La4BiSe3 [#166] / r²SCAN / enthalpy of formation -2.00 eV atom⁻¹
MgMnCl4 [#166] / r2SCAN+U+rVV10 / enthalpy of formation -1.89 eV atom⁻¹
Heusler LaAg2In / r²SCAN / enthalpy of formation -0.40 eV atom⁻¹
Y2MnSi2 [#12] / r²SCAN / enthalpy of formation -0.78 eV atom⁻¹
Ca4CoNi2C5 [#12] / r2SCAN+rVV10 / enthalpy of formation -0.23 eV atom⁻¹
V2BC [#63] / r²SCAN / enthalpy of formation -0.72 eV atom⁻¹
HfH2Te [#160] / r2SCAN+rVV10 / enthalpy of formation -0.62 eV atom⁻¹
Ba3Ru2O9 [C2/c] / r2SCAN+U / enthalpy of formation -1.95 eV atom⁻¹
Li2GaAlTe4 [#82] / HSE / enthalpy of formation -0.81 eV atom⁻¹
HfCoSi [#62] / r²SCAN / enthalpy of formation -0.80 eV atom⁻¹
LuPdP [Pnma] / r2SCAN+rVV10 / enthalpy of formation -1.37 eV atom⁻¹
NaCl-type PrN / r²SCAN / enthalpy of formation -1.50 eV atom⁻¹ [measured: formation enthalpy -327 kJ/mol (rock salt)]
cubic ZnSe / r2SCAN+rVV10 / enthalpy of formation -0.83 eV atom⁻¹ [measured: formation enthalpy -163 kJ/mol, or -0.8447 eV/atom (298 K)]
La3Te [#62] / r²SCAN / enthalpy of formation -0.89 eV atom⁻¹
Cs4FeO3 [P-1] / r2SCAN+U / enthalpy of formation -1.40 eV atom⁻¹
ZrAl4C4 [P-3m1] / r²SCAN / enthalpy of formation -0.39 eV atom⁻¹
NaRhBi [Pnma] / r2SCAN+rVV10 / enthalpy of formation -0.24 eV atom⁻¹
BaBi2Nb2O9 [#42] / HSE / enthalpy of formation -2.30 eV atom⁻¹
MgBeTe2 [I-42d] / r2SCANh / enthalpy of formation -0.77 eV atom⁻¹
Cs4Ti3S14 [#15] / r2SCAN+rVV10 / enthalpy of formation -1.22 eV atom⁻¹
Mo12NiSi3 [Pmmm] / r2SCAN+rVV10 / enthalpy of formation -0.25 eV atom⁻¹
BiCuTe2 [#62] / r²SCAN / enthalpy of formation -0.16 eV atom⁻¹ [measured: BiCuTe2 (phase not stated): formation enthalpy -0.159 eV/atom (298 K, EMF)]
Hg2Cd2ZnTe5 [C2] / r2SCAN+rVV10 / enthalpy of formation -0.37 eV atom⁻¹
Sc2W3O12 [Pbcn] / HSE / enthalpy of formation -2.67 eV atom⁻¹ [measured: formation enthalpy -4657 kJ/mol]
BaCu2O3 [Cmmm] / r2SCAN+U / enthalpy of formation -1.53 eV atom⁻¹
Rb2Mn3Br8 [R-3m] / r2SCAN+U+rVV10 / enthalpy of formation -1.46 eV atom⁻¹
Zr2TaC2 [#12] / r²SCAN / enthalpy of formation -0.84 eV atom⁻¹
AgGaTe2 [I-42d] / r2SCANh / enthalpy of formation -0.39 eV atom⁻¹ [measured: formation enthalpy -119.6 kJ/mol (298 K, EMF)]
ordered ZnTe0.75Se0.25 [#160] / HSE / enthalpy of formation -0.66 eV atom⁻¹
MgSb2 [#71] / r2SCAN+rVV10 / enthalpy of formation -0.13 eV atom⁻¹
HfSe2S [P-1] / rev-vdW-DF2 / enthalpy of formation -1.14 eV atom⁻¹
Ag3AsS4 [#121] / r2SCAN+rVV10 / enthalpy of formation -0.12 eV atom⁻¹